Calculated properties

Crystal	Symmetry	Theory	Remark	Y3IrO7–Y3RhO7 mixing energy (C2221 endmembers as reference) [meV per atom]
monoclinic IrO14RhY6	C2, #5	r2SCAN	doubtful: it includes the strain energy of another functional's geometry	26.87